First-principles data

According to r2SCAN ΔSCF, a Hf atom (bonded to 5 O at 1.94 to 2.27 Å and 1 F at 2.20 Å; bonded to the added F; 3.0 Å into the monoclinic HfO2(010) from the electrode's outer plane) at F on O's site (2.0 Å into the monoclinic HfO2(010) from the electrode's outer plane) in a stack of TiN(001)/m-HfO2(010)/TiN(001) stack with 3.7 extra O atoms per nm² (remark: atoms' shifts narrowly missed their lab check; one small model of the interface; a final state screened by an electron from the metal, up to 1 eV under the poorly screened one; the oxide's binding energies are probably too high) has a ΔE_B(Hf 4f) relative to HfF4 vapor (solid referred to the Fermi level, vapor to the vacuum level) of -8.38 eV. According to r2SCAN ΔSCF, the mean line of the regular Hf atoms 3 to 5.5 Å from the metal in the monoclinic HfO2(010) in a stack of monoclinic HfO2(010) between Pt(111) electrodes (remark: one small model of the interface; the oxide's binding energies are probably too high) has a ΔE_B(Hf 4f) relative to HfF4 vapor (solid referred to the Fermi level, vapor to the vacuum level) of -8.87 eV.